Calculated properties

Within r2SCAN+rVV10, orthorhombic Al5NP4 [Imm2] is found to have an energy of formation of -0.78 eV/atom.
Within HSE, tetragonal tantalum palladium germanide TaPdGe2 [P4/nmm] is found to have a lowest optical phonon at the zone centre (negative if imaginary) of 81.87 cm⁻¹.
Within GGA-PBEsol, KAuBr2 [R-3m] is found to have a lattice constant a of 5.274 Å, a lattice constant c of 22.00 Å, a density of 3.721 g/cm³, a mean distance to the nearest neighbour of 2.612 Å and a mean distance from K to its 6 nearest neighbours of 3.306 Å.
tetragonal KSr2SbO [P4/mmm] was studied in r²SCAN, where its energy of formation equals -1.73 eV/atom.
tetragonal calcium rhodium lithium nitride Ca2RhLiN [P4/mmm] was studied in r²SCAN, where its resistivity times mean free path, ρλ (along c) equals 7.191 10⁻¹⁶ Ω m².
Within r²SCAN, orthorhombic intermetallic La2InGa3Al4 [Amm2] (under uniaxial strain of -1.6% in the [001] direction) is found to have a lattice constant a of 6.231 Å, a lattice constant b of 6.192 Å, a lattice constant c of 11.00 Å, a density of 5.555 g/cm³, a mean distance to the nearest neighbour of 2.729 Å and a shortest distance from In to its first shell of neighbours of 2.663 Å.
tetragonal intermetallic YScInAl [P4mm] was studied in GGA-PBEsol, where its bulk modulus equals 71 GPa.
Sc3Al2AgSe8 [R3m] was studied in MACE-MPA-0 (machine-learned potential), where its volume equals 24.3 Å³/atom.
trigonal cesium calcium manganese bromide Cs2CaMnBr6 [P-3m1] was studied in PET-OMat-S (machine-learned potential), where its elastic constant C44 equals 0.75 GPa and its Poisson's ratio (Hill average) equals 0.342.
Within GGA-PBEsol, Mg3BN3 [P63/m] is found to have a bulk modulus of 139 GPa.
Within r²SCAN, trigonal magnesium zinc telluride MgZn5Te6 [P3m1] (remark: doubtful) is found to have a lattice thermal conductivity along the c axis at 300 K of 9.597 W/(m K).
Within r²SCAN, tetragonal Ga4Al2P3As3 [P-4m2] (uniaxial ε_[100] = +4.5%, ε_⊥ = 0) (remark: without LO-TO splitting) is found to have a top optical phonon of 421 cm-1.